Relaxed structures from a DFT study of interstitial O near the interface of Al2O3 on Ga-terminated GaAs(001)

They can include metastable forms and reference structures, such as a clean host or a free molecule. Learned potentials proposed many of the starting structures, and made any amorphous part.

A periodic cell (Al56As48Ga56H2O96), relaxed in r2SCAN:
258
Lattice="11.3358 0 0 0 11.3358 0 -0.0466 0.1965 31.2178" pbc="T T T"
Ga 8.677 8.705 0.184
Ga 2.604 8.816 0.243
Ga 8.175 2.747 0.273
O 1.765 4.091 0.27
Ga 5.803 5.515 0.324
Ga 0.153 11.246 0.318
Ga 5.287 0.476 0.507
Ga 2.888 2.905 1.007
As 9.828 4.296 1.39
As 1.283 7.157 1.488
As 7.073 7.271 1.496
As 4.116 10.061 1.717
As 9.91 10.068 1.75
As 1.349 1.334 1.918
As 6.982 1.463 1.89
As 4.389 4.453 1.967
Ga 8.47 5.743 2.924
Ga 11.231 2.966 2.995
Ga 5.62 8.609 3.014
Ga 2.708 5.844 3.051
Ga 11.308 8.537 3.059
Ga 8.462 0.047 3.212
Ga 5.715 2.971 3.34
Ga 2.793 11.349 3.306
As 9.858 7.128 4.449
As 9.857 1.567 4.516
As 1.336 4.349 4.455
As 4.172 7.23 4.473
As 7.008 9.96 4.54
As 4.211 1.512 4.617
As 7.146 4.438 4.577
As 1.33 9.926 4.591
Ga 11.264 0.099 5.92
Ga 2.742 2.947 5.944
Ga 11.274 5.749 5.908
Ga 5.598 5.803 5.902
Ga 8.449 8.534 5.917
Ga 5.629 0.078 5.989
Ga 8.482 2.954 5.982
Ga 2.788 8.577 5.984
As 4.192 4.368 7.325
As 9.853 9.998 7.321
As 1.341 1.501 7.357
As 7.044 1.526 7.367
As 9.886 4.354 7.384
As 1.35 7.157 7.358
As 7.01 7.171 7.365
As 4.192 10.007 7.386
Ga 2.763 0.085 8.786
Ga 8.458 0.082 8.753
Ga 5.592 2.938 8.762
Ga 11.267 2.911 8.787
Ga 8.427 5.745 8.78
Ga 2.783 5.763 8.765
Ga 5.608 8.596 8.793
Ga 11.275 8.602 8.767
As 1.364 4.337 10.149
As 4.189 1.505 10.177
As 9.85 1.481 10.202
As 7.008 4.333 10.209
As 4.172 7.193 10.203
As 9.835 7.189 10.17
As 1.352 10.004 10.222
As 7.042 10.023 10.17
Ga 11.285 5.767 11.536
Ga 5.627 0.087 11.585
Ga 11.275 0.093 11.647
Ga 2.743 2.913 11.563
Ga 8.396 2.863 11.62
Ga 5.598 5.789 11.611
Ga 8.426 8.604 11.603
Ga 2.765 8.589 11.673
As 4.137 4.342 12.941
As 9.881 4.318 12.909
As 1.363 1.537 13.04
As 1.312 7.126 13.038
As 6.974 7.253 13.036
As 4.246 10.034 13.033
As 9.858 9.977 13.044
As 6.979 1.457 13.092
Ga 8.47 5.758 14.234
Ga 2.868 0.162 14.417
Ga 5.475 2.946 14.392
Ga 11.257 2.987 14.426
Ga 2.756 5.691 14.427
Ga 11.285 8.584 14.484
Ga 8.412 11.312 14.491
Ga 5.536 8.608 14.589
As 6.976 4.441 15.569
As 9.848 1.495 15.784
As 9.814 7.042 15.813
As 1.553 9.974 15.753
As 1.335 4.317 15.942
As 3.987 7.176 15.87
As 4.1 1.642 15.969
As 7.071 9.95 16.088
Ga 8.201 2.89 16.883
Ga 0.191 0.19 16.956
Ga 5.602 5.815 17.036
Ga 5.788 0.396 17.209
Ga 0.136 5.978 17.315
Ga 8.203 8.013 17.353
Ga 2.353 2.712 17.574
Ga 2.62 8.564 17.618
O 6.967 1.777 17.878
O 6.65 7.156 17.942
O 0.876 7.687 17.878
H 5.011 4.747 18.026
O 1.248 1.246 18.167
O 11.109 10.424 18.412
O 8.682 3.685 18.454
O 4.285 8.411 18.59
O 4.748 11.238 18.674
Al 11.094 8.716 18.806
O 11.226 5.077 18.912
O 9.425 7.991 18.868
O 2.807 3.867 18.967
O 2.259 10.006 19.157
Al 7.515 2.431 19.493
Al 5.802 7.632 19.524
Al 1.07 11.307 19.541
Al 10.004 3.872 19.677
Al 3.944 9.764 19.714
Al 5.186 0.774 20.101
O 6.362 3.786 20.059
Al 4.365 4.031 20.053
Al 1.368 4.735 20.101
O 4.895 6.094 20.188
O 1.844 6.583 20.231
O 6.898 0.739 20.31
O 9.089 2.314 20.331
O 0.308 3.155 20.328
O 7.333 6.915 20.394
O 6.032 9.311 20.408
Al 8.883 7.67 20.598
O -0.01 8.623 20.58
O 4.337 2.221 20.678
Al 7.222 5.202 20.791
O 10.866 11.287 20.773
O 9.041 4.921 20.871
O 1.83 0.891 20.989
Al 3.427 6.712 20.981
O 3.706 8.477 21.089
O 8.724 9.352 21.117
O 3.064 4.637 21.227
Al 7.309 10.48 21.185
O 4.236 11.006 21.168
Al 9.703 1.123 21.361
Al 0.556 7.069 21.379
O 0.332 5.269 21.649
Al 10.394 9.799 21.605
Al 0.865 2.21 21.661
Al 3.356 1.204 21.819
O 9.963 7.129 22.038
Al 4.876 9.345 22.148
O 8.549 0.21 22.232
Al 10.015 5.262 22.405
O 6.712 5.201 22.489
O 10.736 1.855 22.62
O 2.14 2.751 22.798
O 6.399 10.348 22.813
O 3.486 6.511 22.855
O 5.759 7.919 22.919
Al 2.946 4.502 22.992
O 1.097 7.69 22.985
O 6.691 2.127 23.256
O 9.021 3.878 23.344
Al 5.345 6.193 23.263
O 10.782 9.692 23.34
O 3.983 0.871 23.452
Al 7.222 3.819 23.489
O 4.596 4.359 23.581
O 3.629 9.455 23.552
Al 7.678 0.286 23.775
Al 2.689 7.897 23.753
Al 10.821 7.594 23.855
Al 9.828 2.458 24.016
O 10.735 5.792 24.025
O 7.889 7.427 24.022
Al 6.877 8.916 23.96
O 1.473 0.719 24.27
Al 5.352 1.626 24.256
O 8.202 10.046 24.532
Al 0.38 10.685 24.503
Al 3.061 10.932 24.468
Al 1.538 2.586 24.609
O 2.035 4.443 24.557
O 8.774 1.344 24.841
O 9.106 7.655 24.786
O 11.151 3.074 24.982
O 5.248 6.29 25.025
O 6.798 4.226 25.14
O 1.774 9.78 25.118
O 6.435 0.487 25.2
Al 4.982 4.462 25.354
Al 10.886 4.796 25.424
O 2.359 7.201 25.449
O 4.703 2.652 25.511
Al 9.49 9.385 25.52
O 11.109 8.212 25.593
O 5.983 8.988 25.576
O 10.567 10.803 25.83
O 3.992 11.42 25.944
Al 2.264 5.471 26.009
Al 5.847 7.339 26.271
Al 1.407 8.49 26.258
Al 7.798 1.159 26.425
O 2.046 2.322 26.374
O 9.407 5.134 26.37
Al 5.625 10.543 26.38
Al 3.723 1.755 26.609
O 3.775 4.867 26.645
Al 8.987 7.046 26.62
Al 7.588 4.569 26.686
O 0.652 5.236 26.753
O 7.333 6.509 26.779
O 7.958 2.797 27.027
O 8.886 8.865 27.102
O 4.647 7.234 27.571
Al 10.561 11.112 27.562
O 6.697 11.503 27.61
O 9.089 0.696 27.817
Al 0.892 2.311 27.778
O 6.091 4.522 27.819
O 2.129 9.001 27.804
O 4.844 9.852 27.872
O 0.731 0.563 28.016
O 10.699 3.164 28.006
Al 10.436 5.15 28.145
O 9.975 6.901 28.074
O 4.366 1.687 28.228
Al 4.554 5.541 28.256
Al 9.032 2.659 28.44
Al 3.795 8.525 28.419
O 11.026 9.712 28.505
O 8.674 4.504 28.802
Al 9.683 8.562 28.801
Al 4.838 11.323 28.795
Al 1.449 10.357 28.926
O 1.884 2.85 29.13
O 3.098 5.373 29.144
Al 7.708 11.461 29.225
Al 6.989 4.859 29.309
O 3.037 11.304 29.318
Al 3.158 1.734 29.551
O 0.148 5.349 29.608
O 5.738 6.059 29.73
O 8.446 9.844 29.718
Al 1.762 4.584 29.814
O 8.296 1.85 29.886
O 3.58 8.47 30.103
O 6.029 11.455 30.096
H 10.802 0.94 30.389
O 9.818 7.745 30.504
O 1.193 10.125 30.707
O 6.903 4.218 30.94
O 3.967 1.98 31.071
Ga 10.889 6.265 31.16

A periodic cell (Al56As48Ga56H2O96), relaxed in r2SCAN:
258
Lattice="11.3358 0 0 0 11.3358 0 -0.0466 0.1965 31.2178" pbc="T T T"
Ga 8.147 2.915 0.119
Ga 8.578 8.629 0.164
Ga 2.615 8.833 0.208
Ga 0.093 11.226 0.276
Ga 5.564 5.401 0.355
Ga 5.31 0.516 0.454
Ga 2.925 3.019 0.85
As 9.821 4.339 1.398
As 6.94 7.243 1.441
As 1.305 7.17 1.493
As 9.866 10.04 1.735
As 4.116 10.116 1.683
As 1.331 1.459 1.778
As 7.008 1.569 1.812
As 4.342 4.4 2.138
Ga 8.42 5.793 2.861
Ga 11.225 3.02 2.975
Ga 11.306 8.565 3.03
Ga 5.62 8.659 2.975
Ga 8.462 0.109 3.129
Ga 2.69 5.895 3.086
Ga 2.764 0.118 3.197
Ga 5.75 2.929 3.383
As 9.841 7.154 4.419
As 9.866 1.596 4.486
As 1.322 4.383 4.473
As 4.187 7.282 4.47
As 1.342 9.994 4.528
As 7.016 10.018 4.5
As 4.198 1.51 4.622
As 7.162 4.464 4.567
Ga 11.271 0.134 5.89
Ga 2.745 2.979 5.936
Ga 5.61 5.839 5.884
Ga 11.248 5.787 5.901
Ga 2.79 8.641 5.949
Ga 8.454 8.582 5.878
Ga 5.63 0.084 5.98
Ga 8.503 2.989 5.966
As 1.353 1.521 7.347
As 7.06 1.548 7.341
As 4.211 4.396 7.308
As 1.359 7.198 7.325
As 7.031 7.204 7.345
As 9.871 10.025 7.298
As 9.898 4.374 7.39
As 4.205 10.023 7.39
Ga 8.476 0.11 8.741
Ga 5.615 2.967 8.749
Ga 2.794 5.797 8.746
Ga 2.776 0.111 8.787
Ga 11.285 2.93 8.79
Ga 8.437 5.777 8.777
Ga 5.628 8.612 8.795
Ga 11.29 8.63 8.755
As 1.393 4.354 10.137
As 4.223 1.528 10.162
As 9.876 1.493 10.2
As 7.036 4.346 10.203
As 4.194 7.204 10.196
As 9.866 7.204 10.158
As 1.374 10.019 10.217
As 7.075 10.038 10.159
Ga 11.311 5.78 11.539
Ga 5.66 0.113 11.582
Ga 2.773 2.929 11.57
Ga 8.427 2.88 11.636
Ga 5.621 5.8 11.62
Ga 8.463 8.621 11.604
Ga 11.302 0.104 11.664
Ga 2.79 8.603 11.681
As 4.173 4.348 12.943
As 9.928 4.321 12.914
As 1.402 1.54 13.043
As 1.343 7.129 13.034
As 7.023 7.255 13.018
As 4.287 10.048 13.012
As 7.02 1.465 13.092
As 9.899 9.979 13.053
Ga 8.517 5.765 14.258
Ga 2.917 0.159 14.445
Ga 5.505 2.949 14.415
Ga 11.313 3 14.458
Ga 2.792 5.709 14.457
Ga -0.021 8.569 14.521
Ga 8.451 11.313 14.517
Ga 5.587 8.627 14.576
As 7.012 4.447 15.56
As 9.909 1.488 15.785
As 9.85 7.036 15.844
As 4.049 7.217 15.829
As 1.615 9.939 15.764
As 4.139 1.643 15.977
As 1.389 4.318 15.974
As 7.103 9.949 16.087
Ga 8.252 2.898 16.897
Ga 0.253 0.175 16.992
Ga 5.623 5.833 17.043
Ga 5.839 0.403 17.24
Ga 0.18 5.968 17.378
Ga 8.203 8.004 17.386
Ga 2.402 2.7 17.647
Ga 2.588 8.653 17.819
O 7.031 1.773 17.851
O 6.649 7.152 17.949
O 0.894 7.691 17.916
H 4.986 4.771 17.967
O 1.307 1.215 18.188
O 8.734 3.704 18.436
O 11.199 10.372 18.405
O 4.283 8.38 18.595
O 4.777 11.285 18.673
O 9.416 7.979 18.87
Al 11.083 8.684 18.863
O 2.879 3.861 18.984
O 11.258 5.073 18.955
O 2.355 9.996 19.244
Al 7.532 2.4 19.508
Al 5.794 7.596 19.576
Al 1.097 11.28 19.605
Al 10.034 3.832 19.698
Al 4.124 9.747 19.791
O 6.376 3.752 20.047
Al 5.194 0.809 20.131
Al 4.341 4.033 20.162
Al 1.346 4.752 20.225
O 4.845 6.011 20.228
O 6.121 9.328 20.244
O 6.909 0.757 20.296
O 9.128 2.264 20.277
O 1.8 6.621 20.332
O 0.343 3.141 20.352
O 7.316 6.861 20.39
Al 8.845 7.666 20.605
O -0.003 8.627 20.613
O 4.324 2.225 20.742
O 10.849 11.294 20.714
Al 7.254 5.143 20.805
O 9.043 4.844 20.86
O 1.825 0.868 21.029
Al 3.399 6.697 21.059
O 3.942 8.413 21.117
O 8.733 9.35 21.103
Al 7.309 10.466 21.188
O 4.29 11 21.163
O 2.97 4.626 21.274
Al 9.698 1.107 21.381
Al 0.478 7.055 21.494
Al 10.401 9.824 21.605
Al 0.867 2.2 21.719
O 0.304 5.227 21.739
Al 3.358 1.14 21.843
O 9.909 7.054 21.951
O 8.526 0.206 22.247
Al 9.955 5.204 22.435
Al 4.947 9.202 22.392
O 6.764 5.16 22.501
O 10.728 1.826 22.628
O 6.464 10.241 22.826
O 2.113 2.741 22.867
O 3.432 6.542 22.9
O 6.002 7.816 23.005
Al 2.874 4.507 23.075
O 0.943 7.633 23.112
O 6.631 2.032 23.202
Al 5.345 6.132 23.24
O 8.975 3.787 23.29
O 10.803 9.836 23.277
O 3.944 0.719 23.439
O 4.591 4.337 23.433
Al 7.191 3.713 23.47
O 3.625 9.323 23.636
Al 7.669 0.325 23.824
Al 10.528 7.572 23.93
Al 2.533 7.834 23.926
Al 9.838 2.447 24.04
Al 7.191 8.848 24.047
O 10.489 5.779 24.084
Al 5.291 1.53 24.213
O 8.796 8.02 24.299
O 1.463 0.675 24.371
Al 2.998 10.844 24.509
Al 0.324 10.653 24.557
Al 1.54 2.612 24.692
O 2.104 4.432 24.703
O 8.149 10.244 24.804
O 8.727 1.419 24.874
O 11.15 3.104 24.96
O 5.118 6.204 24.969
O 6.7 4.091 25.104
O 1.712 9.637 25.08
O 6.357 0.507 25.222
Al 4.895 4.37 25.232
O 4.515 2.583 25.337
Al 10.745 4.797 25.502
O 6.024 8.916 25.523
O 2.265 7.113 25.612
O 10.958 8.18 25.606
Al 9.381 9.23 25.638
O 10.539 10.709 25.904
O 3.948 11.347 25.955
Al 5.758 7.268 26.163
Al 1.254 8.419 26.309
Al 5.622 10.464 26.341
O 2.007 2.289 26.441
Al 2.259 5.407 26.404
O 7.333 6.51 26.366
Al 7.762 1.104 26.46
O 9.325 4.82 26.517
Al 3.685 1.706 26.57
Al 7.532 4.511 26.617
O 3.889 4.667 26.641
O 0.52 5.142 26.823
O 7.8 2.726 27.12
O 8.764 8.919 27.301
O 4.652 7.198 27.529
Al 8.293 7.215 27.598
Al 10.532 11.096 27.602
O 6.635 11.433 27.631
Al 0.858 2.285 27.83
O 2.089 9.006 27.794
O 4.814 9.794 27.839
O 9.026 0.624 27.86
O 6.219 4.751 27.854
O 0.722 0.541 28.068
O 10.66 3.036 28.101
O 9.971 6.914 28.131
O 4.397 1.685 28.166
Al 10.323 5.12 28.154
Al 4.496 5.49 28.164
O 2.642 5.633 28.379
Al 3.756 8.472 28.368
Al 8.948 2.709 28.478
O 11.054 9.713 28.555
Al 4.901 11.304 28.712
Al 9.784 8.57 28.947
Al 1.481 10.372 28.911
O 8.724 4.445 29.013
O 1.936 2.899 29.114
O 7.525 7 29.143
Al 7.726 11.444 29.231
Al 7.05 5.321 29.346
O 3.079 11.315 29.301
Al 3.208 1.744 29.49
Al 1.758 4.716 29.558
O 0.083 5.295 29.649
O 5.11 5.675 29.839
O 8.505 9.893 29.832
O 8.253 1.843 29.922
O 3.532 8.424 30.067
O 6.025 11.435 30.088
H 10.722 0.935 30.385
O 9.974 7.836 30.65
O 1.219 10.169 30.718
O 4 2.025 31.029
O 6.987 4.531 30.994
O 2.23 4.634 31.195
Ga 10.897 6.26 31.152

A periodic cell (Al56As48Ga56H2O96, charge -2), relaxed in r2SCAN:
258
Lattice="11.3358 0 0 0 11.3358 0 -0.0466 0.1965 31.2178" pbc="T T T"
Ga 8.105 2.87 0.199
Ga 2.579 8.828 0.24
Ga 11.3 11.116 0.301
Ga 5.589 5.347 0.403
Ga 5.295 0.503 0.487
Ga 2.865 2.971 0.892
As 9.817 4.339 1.387
As 1.273 7.166 1.502
As 6.877 7.175 1.535
As 9.672 9.848 1.569
As 4.093 10.105 1.702
As 1.256 1.404 1.759
As 6.991 1.52 1.857
As 4.308 4.341 2.141
Ga 8.423 5.765 2.894
Ga 11.204 2.991 2.979
Ga 11.212 8.605 2.967
Ga 5.586 8.656 3.019
Ga 2.676 5.872 3.083
Ga 8.533 11.35 3.075
Ga 2.716 0.11 3.2
Ga 5.725 2.908 3.41
As 9.834 7.151 4.428
As 9.835 1.57 4.486
As 1.302 4.366 4.477
As 4.155 7.263 4.49
As 1.294 9.973 4.516
As 7.013 10.02 4.505
As 4.168 1.486 4.636
As 7.143 4.444 4.59
Ga 11.256 0.123 5.881
Ga 2.729 2.967 5.938
Ga 5.593 5.825 5.892
Ga 11.232 5.775 5.895
Ga 2.749 8.633 5.94
Ga 8.431 8.566 5.874
Ga 5.613 0.067 5.979
Ga 8.486 2.96 5.968
As 4.189 4.388 7.327
As 1.333 7.192 7.339
As 9.848 10.02 7.306
As 1.331 1.514 7.359
As 7.032 1.538 7.359
As 9.877 4.364 7.395
As 7.011 7.198 7.361
As 4.177 10.011 7.393
Ga 8.458 0.101 8.737
Ga 2.778 5.799 8.744
Ga 2.764 0.107 8.78
Ga 11.271 2.93 8.786
Ga 5.597 2.959 8.754
Ga 8.426 5.768 8.773
Ga 5.606 8.607 8.79
Ga 11.269 8.629 8.753
As 1.374 4.362 10.15
As 4.198 1.525 10.182
As 9.855 1.496 10.208
As 7.015 4.352 10.216
As 4.176 7.207 10.212
As 9.843 7.208 10.176
As 1.357 10.021 10.226
As 7.05 10.04 10.171
Ga 11.301 5.79 11.541
Ga 5.644 0.109 11.586
Ga 2.76 2.94 11.565
Ga 8.413 2.886 11.625
Ga 5.61 5.807 11.616
Ga 8.441 8.627 11.605
Ga 11.289 0.114 11.651
Ga 2.777 8.612 11.676
As 9.909 4.333 12.924
As 4.156 4.362 12.958
As 6.996 7.272 13.044
As 4.266 10.057 13.041
As 7.003 1.474 13.104
As 1.388 1.556 13.05
As 1.333 7.144 13.055
As 9.884 9.992 13.058
Ga 8.502 5.782 14.243
Ga 2.897 0.185 14.435
Ga 5.503 2.965 14.404
Ga 11.293 3.003 14.445
Ga 2.788 5.72 14.449
Ga -0.019 8.605 14.507
Ga 8.445 11.333 14.504
Ga 5.558 8.627 14.595
As 7.009 4.461 15.576
As 9.89 1.507 15.809
As 9.85 7.055 15.837
As 1.6 9.987 15.783
As 4.016 7.21 15.895
As 4.136 1.666 15.994
As 1.379 4.328 15.971
As 7.102 9.967 16.095
Ga 8.244 2.92 16.894
Ga 0.247 0.208 16.986
Ga 5.635 5.838 17.044
Ga 5.835 0.419 17.225
Ga 0.185 5.988 17.343
Ga 8.225 8.029 17.365
Ga 2.405 2.74 17.632
Ga 2.663 8.601 17.704
O 7.016 1.802 17.881
O 0.922 7.693 17.914
H 5.047 4.779 18.033
O 6.684 7.164 17.963
O 1.312 1.25 18.204
O 11.196 10.414 18.43
O 8.734 3.72 18.455
O 4.332 8.397 18.637
O 4.804 11.257 18.683
Al 11.129 8.712 18.836
O 11.286 5.088 18.939
O 9.452 8.011 18.876
O 2.859 3.898 19.027
O 2.351 9.995 19.23
Al 7.563 2.436 19.508
Al 5.835 7.619 19.562
Al 1.14 11.302 19.58
Al 10.061 3.873 19.685
Al 4.068 9.753 19.794
Al 5.226 0.803 20.112
O 6.415 3.782 20.094
Al 4.394 4.062 20.146
Al 1.411 4.763 20.169
O 4.922 6.048 20.248
O 6.939 0.768 20.309
O 9.165 2.298 20.288
O 1.896 6.621 20.306
O 0.368 3.17 20.367
O 7.365 6.897 20.409
O 6.12 9.319 20.38
Al 8.9 7.687 20.598
O 0.02 8.619 20.607
O 4.371 2.24 20.716
Al 7.278 5.187 20.832
O 10.918 11.287 20.766
O 9.084 4.901 20.868
O 1.875 0.901 21.024
Al 3.473 6.703 21.083
O 8.763 9.365 21.131
O 3.902 8.442 21.156
Al 7.349 10.501 21.201
O 4.301 11.018 21.17
O 3.069 4.664 21.318
Al 9.766 1.135 21.36
Al 0.588 7.082 21.446
Al 10.431 9.816 21.609
Al 0.927 2.231 21.711
O 0.345 5.286 21.674
Al 3.411 1.175 21.839
O 9.937 7.122 22.029
O 8.585 0.25 22.216
Al 5.032 9.262 22.301
Al 10.025 5.245 22.413
O 6.821 5.208 22.546
O 10.79 1.837 22.629
O 6.481 10.327 22.824
O 2.179 2.77 22.864
O 3.544 6.565 22.946
O 6.077 7.866 23.019
Al 2.973 4.536 23.114
O 1.074 7.67 23.06
O 6.707 2.099 23.254
O 9.059 3.834 23.308
Al 5.42 6.184 23.324
O 10.805 9.72 23.326
O 4.023 0.801 23.447
Al 7.274 3.784 23.536
O 4.67 4.385 23.558
O 3.742 9.37 23.634
Al 7.699 0.359 23.767
Al 10.667 7.606 23.849
Al 2.644 7.884 23.92
Al 9.88 2.45 24.029
O 10.669 5.809 24.03
Al 7.193 8.845 24.086
O 1.551 0.67 24.296
Al 5.372 1.566 24.257
O 8.284 10.195 24.535
Al 0.433 10.661 24.499
Al 3.105 10.872 24.485
O 8.851 7.839 24.592
Al 1.602 2.613 24.667
O 2.104 4.453 24.697
O 8.78 1.407 24.859
O 11.206 3.073 24.957
O 1.793 9.639 25.045
O 5.291 6.284 25.064
O 6.458 0.477 25.208
O 6.843 4.191 25.177
Al 5.05 4.428 25.337
O 4.685 2.615 25.441
Al 10.933 4.792 25.412
Al 9.52 9.406 25.484
O 2.337 7.134 25.602
O 11.042 8.164 25.573
O 6.142 8.954 25.6
O 10.643 10.796 25.828
O 4.019 11.39 25.944
O 9.429 5.111 26.303
Al 5.904 7.318 26.331
Al 1.335 8.437 26.308
O 2.053 2.275 26.405
Al 2.325 5.44 26.421
Al 5.668 10.503 26.383
Al 7.798 1.167 26.459
Al 9.062 7.103 26.466
Al 3.743 1.743 26.598
O 3.929 4.712 26.65
O 7.432 6.538 26.618
Al 7.629 4.622 26.767
O 0.599 5.131 26.807
O 8.912 8.9 27.045
O 7.891 2.797 27.072
O 6.641 0.175 27.621
O 4.683 7.237 27.591
Al 10.535 11.086 27.572
O 9.038 0.628 27.8
Al 0.858 2.293 27.789
O 2.118 9.03 27.789
O 6.197 4.806 27.895
O 10.079 6.933 27.931
O 4.837 9.833 27.856
O 0.702 0.555 28.046
O 10.658 3.102 28.014
Al 10.396 5.169 28.102
O 4.386 1.708 28.211
Al 4.501 5.523 28.225
O 2.651 5.645 28.389
Al 3.777 8.515 28.406
Al 8.964 2.762 28.478
O 11.026 9.684 28.485
O 8.689 4.577 28.732
Al 9.66 8.512 28.746
Al 4.865 11.33 28.758
Al 1.434 10.361 28.928
O 1.917 2.909 29.07
Al 7.715 11.432 29.214
O 3.04 11.324 29.282
Al 7.061 5.442 29.366
Al 3.163 1.748 29.519
O 7.557 7.111 29.537
Al 1.75 4.717 29.563
O 0.074 5.302 29.619
O 8.393 9.803 29.642
O 8.269 1.884 29.886
O 5.109 5.733 29.888
O 3.529 8.474 30.087
O 6.023 11.451 30.093
H 10.709 0.861 30.356
O 9.953 7.812 30.497
O 1.187 10.145 30.708
Ga 8.095 8.278 30.834
O 7.008 4.489 30.922
O 3.967 1.998 31.045
Ga 10.874 6.316 31.126
O 2.223 4.581 31.182
